Simulation summary

formula	case	theory	remark	log10 of the equilibrium site occupancy (fraction of sites) by the intact molecule at 250 °C, neglecting reactions
methylated a-SiO2 representing SiOCH, with surface densities of 2.8 nm⁻² for Si-CH3 and 1.4 nm⁻² for OH	H2 adsorbed on a full inhibitor layer of methanesulfonic acid (bound by MeSO3H + OH* → CH3SO3* + H2O; 0.7 per nm²), lateral cell area 1.45 nm², under 10 Pa of gas	transition-state theory on optB88-vdW//r2SCAN+rVV10	r2SCAN+rVV10 missed its lab check on layers' densities and losses; one patch of a glass that a learned potential made; the slab may have a lower form	-6.3